When the hydrogen-niobium pair (Hᵢ–Nb_Hf) in monoclinic HfO₂ (charge +1, spin 1/2, about C1 symmetry, nucleus: O with 1 H at 1.91 Å, 1 Nb at 2.05 Å and 2 Hf at 2.08 to 2.14 Å, 2.05 Å from the atom with the most spin) is calculated with HSE06 hybrid DFT, the isotropic ¹⁷O hyperfine coupling a is 2.08 MHz, the axial ¹⁷O hyperfine coupling b (A∥ = a + 2b) is -4.33 MHz, the quadrupole coupling eQVzz/h of ¹⁷O is -1.67 MHz, the field-gradient asymmetry η is 0.51, the net spin on the atom (in its Voronoi cell) is 0.035 electrons and the net p spin on the atom (in its PAW sphere) is 0.008 electrons.
We ran r²SCAN on HSE06 geometries on the titanium-silicon pair (Ti_Ga–Si_Ga) in monoclinic Ga₂O₃ (charge +1, spin 1/2, on the Ga site with 4 O at a mean 1.84 Å and the Ga site with 6 O at a mean 2.00 Å, about Cs symmetry, nucleus: O with 1 Si at 1.65 Å and 1 Ti at 2.08 Å, 2.08 Å from the atom with the most spin) (remark: in a test radical the isotropic part was over 25% off the all-electron value) and found that its isotropic ¹⁷O hyperfine coupling a is 2.01 MHz and its axial ¹⁷O hyperfine coupling b (A∥ = a + 2b) is -0.25 MHz.